Simulation summary

According to rev-vdW-DF2, GeBiGaS$_{4}$ (R3m, No. 160) has a density ρ of 5.208 g/cm³, a mean nearest-neighbour distance of 2.563 Å, an a-axis length of 3.769 Å, a c-axis lattice parameter of 37.28 Å and a mean distance between the gallium site and the 6 closest atoms of 2.558 Å.

According to GGA-PBE, hexagonal ZnTe (P6$_{3}$mc, No. 186) has a density ρ of 5.426 g/cm³, a mean nearest-neighbour distance of 2.675 Å, an a-axis length of 4.360 Å, a c-axis lattice parameter of 7.175 Å and a mean distance between the zinc site and the 4 closest atoms of 2.677 Å. Experiment gives it a = 4.31, c = 7.09 Å (hexagonal high-temperature form, high-temperature form, above 430 C). Experiment gives ZnTe (sphalerite, F-43m) a density of 5.668 g/cm³.

According to GGA-PBEsol, CeZrNi$_{4}$ (F$\bar{4}$3m, No. 216) (-2% biaxial strain in the (001) plane) has a density ρ of 9.295 g/cm³, a mean nearest-neighbour distance of 2.554 Å, a min. Zr–1NN distance of 2.844 Å, a longest Zr–neighbour distance in the first coordination sphere of 3.003 Å and an out-of-plane strain normal to (001) of 2.273 %.

According to GGA-PBE, bcc In (remark: doubtful) has a density ρ of 6.940 g/cm³. When In (face-centred tetragonal, I4/mmm) is measured, the density is 7.3 g/cm³ (293.2 K).

At the LDA level, Rb$_{5}$SeCl$_{3}$ (P$\bar{6}$2m, No. 189) shows a density ρ of 2.434 g/cm³, a mean nearest-neighbour distance of 3.117 Å, an a-axis length of 10.30 Å, a c-axis lattice parameter of 4.552 Å and a mean first-shell distance at the Rb site of 3.167 Å.

At the GGA-PBEsol level, rock-salt AlSb (Fm-3m) shows a density ρ of 5.334 g/cm³, a mean nearest-neighbour distance of 2.850 Å, an a-axis length of 5.700 Å and a mean distance between the aluminum site and the 6 closest atoms of 2.850 Å. Experimentally, AlSb (cubic, F-43m) has a density of 4.26 g/cm³ (298 K).

At the GGA-PBEsol level, Os6Al2C (P4/mmm) shows a density ρ of 16.59 g/cm³, a mean nearest-neighbour distance of 2.311 Å, an a-axis length of 4.012 Å, a c-axis lattice parameter of 7.511 Å and a mean first-shell distance at the Os site of 2.589 Å.

At the PBE+D3(BJ) level, WSTe (P$\bar{6}$m2, No. 187) shows a density ρ of 9.253 g/cm³, a mean nearest-neighbour distance of 2.572 Å, an a-axis length of 3.313 Å, a c-axis lattice parameter of 12.97 Å and a mean distance between the tungsten site and the 6 closest atoms of 2.572 Å.

At the GGA-PBEsol level, w-BN (P63mc) shows a density ρ of 3.501 g/cm³, a mean nearest-neighbour distance of 1.560 Å, an a-axis length of 2.543 Å, a c-axis lattice parameter of 4.205 Å and a mean distance between the boron site and the 4 closest atoms of 1.564 Å. As measured, BN (P63mc) has a density of 3.48 g/cm³ (wurtzite, 300 K) and a = 2.55 Å (wurtzite, 300 K).

According to rev-vdW-DF2, ScBN$_{2}$ (Cmm2, No. 35) has a density ρ of 2.624 g/cm³, a mean nearest-neighbour distance of 1.602 Å, an a-axis length of 2.831 Å, a b-axis lattice constant of 6.784 Å, a c-axis lattice parameter of 5.522 Å and a mean distance between the scandium site and the 3 closest atoms of 1.980 Å.

According to GGA-PBE, Ba$_{2}$H$_{3}$NSe$_{6}$ (P$\bar{6}$2m, No. 189) has a density ρ of 4.225 g/cm³, a mean nearest-neighbour distance of 1.931 Å, an a-axis length of 8.664 Å, a c-axis lattice parameter of 4.628 Å and a mean first-shell distance at the Se site of 1.672 Å.

According to r²SCAN, Sc$_{4}$In$_{3}$GaN$_{8}$ (Pm, No. 6) has a density ρ of 6.267 g/cm³, a mean nearest-neighbour distance of 2.231 Å, an a-axis length of 5.566 Å, a b-axis lattice constant of 3.213 Å, a c-axis lattice parameter of 10.61 Å and a conventional unit-cell parameter β of 99.63 degrees.

According to GGA-PBEsol, PtNiSi (P6$_{3}$/mmc, No. 194) has a density ρ of 12.59 g/cm³, a mean nearest-neighbour distance of 2.421 Å, an a-axis length of 3.980 Å, a c-axis lattice parameter of 5.421 Å and a mean distance between the platinum site and the 14 closest atoms of 2.674 Å.

At the GGA-PBEsol level, ErYAgCd (F$\bar{4}$3m, No. 216) shows a density ρ of 8.226 g/cm³, a mean nearest-neighbour distance of 3.149 Å, an a-axis length of 7.273 Å and a mean distance between the silver site and the 8 closest atoms of 3.149 Å.

According to GGA-PBE, NiAgRu$_{2}$ (P4mm, No. 99) has a density ρ of 10.84 g/cm³, a mean nearest-neighbour distance of 2.625 Å, an a-axis length of 2.723 Å, a c-axis lattice parameter of 7.617 Å and a mean distance between the ruthenium site and the 12 closest atoms of 2.689 Å.

According to PBE+D3(BJ), TaRe$_{2}$SnSe$_{3}$S$_{5}$ (P3m1, No. 156) has a density ρ of 7.489 g/cm³, a mean nearest-neighbour distance of 2.495 Å, an a-axis length of 3.371 Å, a c-axis lattice parameter of 24.09 Å and a mean distance between the rhenium site and the 6 closest atoms of 2.438 Å.

According to r²SCAN, SnFCl (P4/nmm, No. 129) has a density ρ of 4.876 g/cm³, a mean nearest-neighbour distance of 2.664 Å, an a-axis length of 4.002 Å, a c-axis lattice parameter of 7.365 Å and a mean distance between the tin site and the 4 closest atoms of 2.485 Å.

At the GGA-PBEsol level, Al$_{3}$N$_{2}$Sb (P3m1, No. 156) shows a density ρ of 4.302 g/cm³, a mean nearest-neighbour distance of 2.039 Å, an a-axis length of 3.097 Å, a c-axis lattice parameter of 10.72 Å and a mean distance between the nitrogen site and the 4 closest atoms of 1.895 Å.

At the GGA-PBEsol level, InPOF$_{5}$ (C2/m, No. 12) shows a density ρ of 3.769 g/cm³, a mean nearest-neighbour distance of 1.759 Å, an a-axis length of 8.774 Å, a b-axis lattice constant of 6.756 Å, a c-axis lattice parameter of 8.292 Å and a conventional unit-cell parameter β of 113.0 degrees.

According to LDA, HfVN$_{2}$ (P$\bar{6}$m2, No. 187) has a density ρ of 11.07 g/cm³, a mean nearest-neighbour distance of 2.105 Å, an a-axis length of 2.911 Å, a c-axis lattice parameter of 5.265 Å and a mean distance between the vanadium site and the 6 closest atoms of 2.074 Å.

At the GGA-PBEsol level, LaRe$_{2}$SiC (Cmcm, No. 63) shows a density ρ of 11.33 g/cm³, a mean nearest-neighbour distance of 2.232 Å, an a-axis length of 4.051 Å, a b-axis lattice constant of 10.90 Å, a c-axis lattice parameter of 7.320 Å and a mean distance between the lanthanum site and the 4 closest atoms of 2.769 Å.

According to r²SCAN, L12 AgPt3 (Pm-3m) (-1.5% uniaxial strain along [001]) has a density ρ of 18.40 g/cm³, a mean nearest-neighbour distance of 2.797 Å, a min. Ag–1NN distance of 2.797 Å, a longest Ag–neighbour distance in the first coordination sphere of 2.827 Å and a mean transverse strain ε$_{trans}$ of 0.645 %.

According to GGA-PBE, cubic RbCdF3 (Pm-3m) has a density ρ of 4.643 g/cm³, a mean nearest-neighbour distance of 2.437 Å, an a-axis length of 4.500 Å and a mean distance between the rubidium site and the 12 closest atoms of 3.182 Å. When it is measured, the density is 4.971 g/cm³ (perovskite (cubic), 298 K, X-ray) and a = 4.398 Å (cubic perovskite, x-ray diffraction).

According to GGA-PBE, CoPd$_{2}$Pt (Cm, No. 8) has a density ρ of 13.39 g/cm³, a mean nearest-neighbour distance of 2.674 Å, an a-axis length of 9.062 Å, a b-axis lattice constant of 2.741 Å, a c-axis lattice parameter of 4.746 Å and a conventional unit-cell parameter β of 100.8 degrees.

According to GGA-PBE, SnC9Si6 (P3m1) has a density ρ of 3.781 g/cm³, a mean nearest-neighbour distance of 1.832 Å, an a-axis length of 2.977 Å, a c-axis lattice parameter of 22.62 Å and a mean distance between the carbon site and the 4 closest atoms of 1.829 Å.

According to GGA-PBE, CaPbTi$_{2}$O$_{6}$ (I4mm, No. 107) has a density ρ of 5.434 g/cm³, a mean nearest-neighbour distance of 1.979 Å, an a-axis length of 5.382 Å, a c-axis lattice parameter of 9.262 Å and a mean distance between the calcium site and the 4 closest atoms of 2.362 Å.

At the GGA-PBEsol level, AlTaO$_{4}$ (Cmc2$_{1}$, No. 36) shows a density ρ of 6.342 g/cm³, a mean nearest-neighbour distance of 1.841 Å, an a-axis length of 3.624 Å, a b-axis lattice constant of 15.95 Å, a c-axis lattice parameter of 4.928 Å and a mean distance between the aluminum site and the 7 closest atoms of 2.216 Å. Experiment gives AlTaO4 (alumotantite, Pbcn) a density of 7.47 g/cm³.

At the GGA-PBEsol level, PbSi3CGe3 (Cm) shows a density ρ of 5.452 g/cm³, a mean nearest-neighbour distance of 2.151 Å, an a-axis length of 7.760 Å, a b-axis lattice constant of 7.658 Å, a c-axis lattice parameter of 6.533 Å and a conventional unit-cell parameter β of 125.1 degrees.

At the GGA-PBEsol level, HfSi$_{5}$C$_{6}$ (P3m1, No. 156) shows a density ρ of 4.853 g/cm³, a mean nearest-neighbour distance of 1.910 Å, an a-axis length of 3.138 Å, a c-axis lattice parameter of 15.69 Å and a mean distance between the hafnium site and the 4 closest atoms of 2.098 Å.

According to PBE+D3(BJ), SrPbAsBr (Pmm2, No. 25) has a density ρ of 4.418 g/cm³, a mean nearest-neighbour distance of 2.875 Å, an a-axis length of 4.290 Å, a b-axis lattice constant of 5.124 Å, a c-axis lattice parameter of 7.689 Å and a mean distance between the bromine site and the 2 closest atoms of 2.961 Å.

At the r²SCAN level, HfWSi4 (Amm2) shows a density ρ of 8.771 g/cm³, a mean nearest-neighbour distance of 2.575 Å, an a-axis length of 3.907 Å, a b-axis lattice constant of 3.440 Å, a c-axis lattice parameter of 13.37 Å and a mean distance between the hafnium site and the 10 closest atoms of 2.768 Å.

At the r2SCAN+D3(BJ) level, ScB5N6 (P-6m2) shows a density ρ of 2.482 g/cm³, a mean nearest-neighbour distance of 1.584 Å, an a-axis length of 2.743 Å, a c-axis lattice parameter of 18.79 Å and a mean distance between the scandium site and the 3 closest atoms of 1.584 Å.